Calculated properties

DFT (r2SCAN) run on orthorhombic lead titanium tin oxide (Pb3Ti2SnO9) (space group Cmm2, No. 35), neutral O vacancy defect (Vac_O) (next to 2 Ti), 30-atom cell, μi = μi(pure element) (remark: doubtful: it includes the strain energy of another functional's geometry) finished: defect formation energy = 5.28 eV
DFT (PBE) run on cubic zirconium mononitride, neutral N vacancy defect (Vac_N), in the zirconium-rich limit, using a cell of 32 atoms (remark: doubtful: it includes the strain energy of another functional's geometry) finished: defect formation energy = -0.35 eV
DFT (r2SCAN) run on CoNi3Si8 (space group Cmmm), neutral Si vacancy (next to 2 Co, 2 Ni and 6 Si), 24-atom cell, from the pure elements finished: defect formation energy = 1.73 eV
DFT (PBEsol) run on orthorhombic LiCl (lithium chloride) (space group Immm, No. 71), neutral Xe at an interstitial site (Xe_i), (110) biaxial strain ε = -2%, 32-atom cell, Li-rich limit finished: defect formation energy = 5.71 eV